DFT results

Crystal; Space group; Case; Method; Remark; Result
minrecordite CaZn(CO3)2; -; substitutional nitrogen impurity at the oxygen site (N_O); r2SCAN with HSE06 band edges; further charges may be stable; "zero phonon line (electron capture at charge 0) 3.30 eV; relaxation energy (electron capture at charge 0) 1.41 eV; mean phonon energy (electron capture at charge 0) 94 meV; lower bound on the Huang Rhys factor (electron capture at charge 0) 14.9; classical barrier to nonradiative capture (electron capture at charge 0) 0.64 eV; emission peak if radiative (electron capture at charge 0) 1.89 eV"
HfSnS3; Pnma; Sn on Hf's site; r2SCAN+rVV10 with HSE06 band edges; -; "zero phonon line (hole capture at charge -1) 1.31 eV; relaxation energy (hole capture at charge -1) 0.43 eV; mean phonon energy (hole capture at charge -1) 28 meV; lower bound on the Huang Rhys factor (hole capture at charge -1) 15.4; classical barrier to nonradiative capture (hole capture at charge -1) 0.46 eV; emission peak if radiative (hole capture at charge -1) 0.88 eV"